[HSE06 on r2SCAN geometries] amorphous InGaZnO₄ cooled from the melt at 3 K/ps, Zn atom (bonded to 4 O; 2.63 Å from the defect) at interstitial H (charge -1; as H on metal; nearest metals Ga at 1.6 Å, In at 2.1 Å, Zn at 2.6 Å, Zn at 3.2 Å and Zn at 3.3 Å) (remark: such values missed their lab check; a learned potential made the glass; usually not the lowest form at this charge; includes a lasting rearrangement of the glass): QCC C_Q for Zn-67 = -23.7 MHz